Calculated properties

We ran DFT-r2SCAN on cubic CoFeP (#216) and found that its calculated density is 6.96 g cm⁻³, its energy relative to the most stable decomposition products is 169 meV atom⁻¹, its crystal binding energy relative to isolated atoms is 4.52 eV/atom and its density of states at the Fermi level is 0.74 per eV per atom.